Computed values

Task: estimate the HSE06 hybrid DFT result for TaTiO$_{4}$ (space group P$\bar{4}$2$_{1}$m) ((001)-plane biaxial strain: -0.75%).
Answer: magnetic moment 0.17 μ_B/atom

Task: estimate the DFT (PBEsol) result for a sheet of CrAgP$_{2}$Se$_{6}$.
Answer: magnetic moment 0.30 μ_B/atom

Task: estimate the PBE+U result for MnTl$_{2}$I$_{6}$O$_{18}$ (space group R$\bar{3}$).
Answer: magnetic moment 0.11 μ_B/atom

Task: estimate the DFT-LDA result for PtCo$_{3}$Te$_{4}$ (space group P2/m).
Answer: magnetic moment 0.00 μ_B/atom

Task: estimate the DFT (PBEsol) result for NiCs$_{2}$O$_{2}$ (space group I4/mmm) ((001)-plane biaxial strain: -1.6%).
Answer: magnetic moment 0.40 μ_B/atom

Q: What does DFT-LDA give for RuZrSr$_{2}$O$_{6}$ (space group I4/m) ((001)-plane biaxial strain: +2%, cell clamped out of plane)?
A: The magnetic moment is 0.20 μ_B/atom.

Task: estimate the DFT (PBEsol) result for Be12V (space group I4/mmm) (+1% biaxial strain in the (001) plane).
Answer: magnetic moment 0.03 μ_B/atom

Task: estimate the DFT (PBE) result for cubic calcium manganese oxide.
Answer: magnetic moment 0.00 μ_B/atom